First-principles data

Crystal  Symmetry  Functional  Result
C$_{11}$H$_{12}$Cl$_{3}$N$_{2}$O$_{2}$PS  P$\bar{1}$  r²SCAN+rVV10  H–N nearest-neighbor distance 1.03 Å; C–H nearest-neighbor distance 1.08 Å; C–N nearest-neighbor distance 1.31 Å; d$_{NN}$(C–C) 1.35 Å; H–P nearest-neighbor distance 1.42 Å; P–O nearest-neighbor distance 1.50 Å
NaTl$_{2}$InCl$_{6}$  P2$_{1}$/c  r²SCAN+rVV10  ΔE(VB1–VB2) 0.00 eV